Calculated properties

Task: estimate the HSE06 result for BaMg2S3 in Immm, no. 71.
Answer: average volume per atom 23.0 A^3/atom